DFT results

## Rb2CdBr4 [I4/mmm]
HSE06 results
calculated minimum direct energy gap: 3.884 eV
Hill-averaged shear modulus G<sub>H</sub>: 6.63 GPa
Young's modulus (Voigt–Reuss–Hill average): 17.49 GPa
C<sub>11</sub>: 30.35 GPa
C<sub>12</sub>: 5.99 GPa
C<sub>13</sub>: 10.74 GPa